Calculated properties

formula, system, method, remark, E(solute at its most stable site on either fracture surface) − E(solute on a substitutional site in bulk Cu) [eV]
W-doped Cu Σ5 (310)[001] symmetric tilt grain boundary (fcc), one segregated atom for every 0.81 nm² of boundary, r2SCAN meta-GGA, not checked against measurements, -0.41